DFT results

When the beryllium–magnesium complex (Be(C)–Mg(C)) in cubic diamond (C) (charge +1, spin 1/2, about Cs symmetry) is calculated with DD-PBE0 on HSE06 geometries, the integrated spin density summed over all Be sites is 0.00 electrons, the integrated spin density summed over all C sites is 0.95 electrons and the integrated spin density summed over all Mg sites is 0.05 electrons. When antipolar orthorhombic Pbca HfO₂ with a gadolinium cation fraction of 6.25% and a compensating oxygen-vacancy concentration of 1.56% of O sites (clamped to the polar phase's (111) plane at -3% biaxial strain, in its own lowest orientation, one quasi-random Hf30Gd2O63 cell) is calculated with DFT-LDA (remark: not checked against measurements), the ΔE relative to the polar Pca2_1 film is -11.7 meV per formula unit. When antipolar orthorhombic (Pbca) Hf₀.₅Zr₀.₅O₂ co-doped with 9.38 cat.% Sc and 9.38 cat.% V (stress-free, one quasi-random Hf13Zr13Sc3V3O64 cell) is calculated with DFT (PBEsol) (remark: not checked against measurements), the shortest edge length of the pseudo-cubic unit cell is 4.963 Å, the middle pseudocubic lattice parameter is 5.031 Å and the longest pseudocubic lattice constant is 5.197 Å. When a Cl atom (in Cl2H3N2Si; bonded to Si; one of 2 alike) of the adsorbed product of the step N-SiCl3* + N2H4 → N-SiCl2(NHNH2)* + HCl (earlier: SiCl4 binds at N-H and loses Cl as HCl) on Si₃N₄(0001) (β phase, NH₂: 6.0 nm⁻², NH: 6.0 nm⁻²) (coverage 0.67 per nm²) is calculated with r2SCAN+rVV10 (remark: the product may have lower forms), the d_Cl-Si is 2.07 Å and the vertical offset Δz from the highest non-H atom of the pre-adsorption surface is 2.6 Å. We ran HSE06 on r2SCAN+rVV10 geometries on polar o-ZrO₂ co-doped on the cation sublattice with Mg (6.25%) and W (6.25%) (stress-free, one quasi-random Zr28Mg2W2O64 cell, lowest unconstrained path found for polarization reversal in 32 formula units) and found that its theoretical band gap E_g (at the transition state) is 4.42 eV. We ran hybrid DFT (HSE06) on P on In's site next to P on In's site in zinc-blende InP in F-43m (charge -1, spin 1/2, about C1 symmetry, nucleus: In with 4 P at 2.56 to 2.57 Å, 4.45 Å from the atom with the most spin) (remark: this charge is never the stable one; the isotropic part lacks core polarization) and found that its ¹¹⁵In HFC tensor principal value closest to zero is 96.6 MHz, its ¹¹⁵In A-tensor principal component (middle in magnitude) is 101 MHz and its ¹¹⁵In hyperfine A-tensor eigenvalue with the largest absolute value is 125 MHz. When near-interface Si dangling bond (back bonds: 2 Si, 1 O) in HfO₂ on Si(001) (0.6 Å into the Si from interface 2, the lower (001) face of Si against HfO2, total charge 0, reaction: among the atoms of Si-F + H2O, a step that breaks Si-F, Hf-O, O-Hf, Hf-O and O-H and forms Si-O, O-Hf, O-H, Hf-F and Hf-O) is calculated with hybrid DFT (HSE06) (remark: one path at one site in one model; a more direct path may be much lower; an end point may not be fully relaxed; more than one step, with one saddle converged; not checked against measurements), the ΔE_TS relative to a lone neutral passivated DB and H₂O gas is 1.05 eV. We ran TASK on r2SCAN geometries on Pmc21 MgZnO₂ doped with 2.6×10^21 cm^-3 H on O sites (6.25% substitution) (ordered alloy, periodic array of neutral dopants, site beside 2 Mg and 2 Zn, at the undoped r2SCAN lattice, site symmetry m, no spin-orbit coupling) (remark: the same calculation in HSE06 missed its lab check; another form is close in energy, and other methods may prefer it) and found that its optical effective mass of electrons m*_opt is 0.707 m_e and its unscreened Drude plasma energy is 2.27 eV. When the yttrium–vacancy complex (Y(Al)–Vac(N)) in wurtzite AlN in P6₃mc (charge 0, spin 1/2, about Cs symmetry, nucleus: Al with 3 N at 1.87 to 1.92 Å, 2.93 Å from the atom with the most spin) is calculated with r2SCAN on HSE06 geometries, the quadrupole coupling constant C_Q(²⁷Al) is 7.28 MHz and the N↑ − N↓ in the atom's Voronoi cell is 0.251 electrons. We ran r2SCAN with semicore states on an O atom (bonded to 3 Ga at 1.87 to 1.93 Å) (the lower in coupling of 2 such) in amorphous Ga-Zn oxide (Ga:Zn = 2:1) (defect-free, quenched sample 6) (remark: such values missed their lab check; a learned potential made the glass) and found that its ¹⁷O QCC (C_Q) is 5.94 MHz. We ran LDA on r2SCAN+rVV10 geometries on a free-standing (111) film of 6 cation layers cut from cubic (fluorite, Fm-3m) CeO2 (1×2 cell, bare, doped with 2 Gd for Ce and 1 O vacancy per 102 Å² cell, dopants in the middle layers) (remark: not checked against measurements) and found that its solution energy (taking up bixbyite Gd2O3 and giving off fluorite CeO2) is 0.315 eV per Gd and its magnitude of the doping-induced change in the vacuum-level step is 0.10 eV. When the band of the umbrella of CH3 bonded to N (6 modes per cell) at the reacting site after the step O-H* + Hf(NMe2)4 → O-Hf(NMe2)3* + HNMe2 on hydroxylated MgO(111), with 13.1 bridging OH per nm² (0.9 nm² cell) is calculated with DFT (PBEsol) (remark: not checked against measurements; the product may have lower forms; rough, from few k-points), the in-plane infrared intensity I_x + I_y per cell is 21 km/mol. We ran LAK on r2SCAN geometries on an In atom (bonded to 5 O at 2.06 to 2.21 Å) in a-InZnO (In:Zn = 1:5) (defect-free, quenched sample 6) (remark: such values missed their lab check, which had only other elements; a learned potential made the glass; the sign means little, as η is near 1) and found that its ¹¹⁵In quadrupolar coupling constant C_Q is 172 MHz. When a freestanding NW (wire axis ∥ [001], D = 0.64 nm) of Cu₃Al in Pmmn (with the a axis shorter than b, 12 atoms per repeat, as Al3Cu9) is calculated with PBEsol on rescaled r2SCAN geometries (remark: this method missed its lab check on elements' work functions; partly reconstructed from the ideal cut), the work function Φ is 4.13 eV. We ran ωB97M-V//r2SCAN+rVV10 on the reaction O-Zr(C5H5)(NMe2)2* + H2O → O-Zr(C5H5)(NMe2)(OH)* + HNMe2 (co-reactant's ligand exchange; following O-H* + ZrCp(NMe2)3 → O-Zr(C5H5)(NMe2)2* + HNMe2; the grafted Zr is bonded to two O of the surface) on hydroxylated (1̄11) surface of monoclinic HfO₂, bearing 2.3 terminal and 2.3 bridging OH groups per square nanometre (1.31 nm² cell) (remark: not checked against measurements) and found that its binding energy before reaction (negative if bound) is -1.34 eV, its E(separated products) − E(separated reactants) is -1.00 eV and its pre-desorption reaction energy, from separated reactants to adsorbed products is 0.00 eV. When the reaction Al(SCH3)* + 2 F* → Al vacancy + AlF2(SCH3)(g) at a top Al atom (originally bonded to 6 F) on 6-fold site of α-AlF₃(011̄2) (1.92 nm² cell) is calculated with ωB97M-V//r2SCAN+rVV10 (remark: not checked against measurements), the etch product desorption energy is 5.49 eV.